P₄Se₃ (space group Pnma) | HSE06+D3(BJ) | lowest zone-center optical phonon frequency (negative if imaginary): 27.18 cm-1
Cu₂GeS₃ (space group Imm2), +2.4% uniaxial strain along [001], other dimensions held | HSE06 | energy difference ΔE with respect to the unstrained lattice: 3.341 meV atom⁻¹ | axial stress under uniaxial loading (tensile positive): 2.348 GPa
Sc₂CoIn (space group P4/mmm), -1.5% biaxial strain in the (100) plane | HISS | average DOS within approximately ±0.2 eV of the Fermi level: 0.311 states/eV per atom | spin polarization near EF: 8.54 % | highest spin moment of any atom: 1.847 Bohr magnetons | energy difference ΔE with respect to the unstrained lattice: 2.742 meV atom⁻¹ | ⟨σ∥⟩ (tension positive): -1.682 GPa
NiSn₂ (space group Fm-3m) | HSE06 | lowest zone-center optical phonon frequency (negative if imaginary): 146.3 cm-1
Sr₃MgAg₂ (space group P4/mmm) | PBEsol | average DOS within approximately ±0.4 eV of the Fermi level: 0.773 states/eV per atom | max. Γ phonon freq. (computed cell): 166.7 cm-1
Hf₃Ir₂Cu (space group P4/mmm) | PBEsol | E_f: -0.64 eV atom⁻¹
SnSiC₃ (space group R-3m), on the lattice of GeSiC3 | LDA | average DOS within approximately ±0.2 eV of the Fermi level: 0.110 states/eV per atom
In₄GaPSb₄ (space group R3m) | rMS-RPBEl | average DOS within approximately ±0.2 eV of the Fermi level: 0.044 states/eV per atom